Computed values

compound & space group & case & theory & remark & result \\
\hline
substitutional N at the O site in a-InGaZnO with In:Ga:Zn = 3:1:2 & - & O site, original bond lengths Ga–O 1.88 Å, Zn–O 2.01 Å, In–O 2.10 and 2.16 Å & DFT-HSE06 & a learned potential made the glass; not checked against measurements, and a related check on crystals missed; the RPA puts such levels lower in energy; one site in one model; may include the glass's own relaxation & transition level below conduction band (+1/-1) 0.41 eV \\
C & Fd-3m & interstitial B, in the lowest form on its migration path & DFT-HSE06 & the same calculation in r2SCAN missed its lab check & lowest principal value of the elastic dipole (positive if it expands the crystal) (charge -1, Fermi level at the valence band top) 21.2 eV; middle principal value of the elastic dipole (positive if it expands the crystal) (charge -1, Fermi level at the valence band top) 21.9 eV; highest principal value of the elastic dipole (positive if it expands the crystal) (charge -1, Fermi level at the valence band top) 65.8 eV \\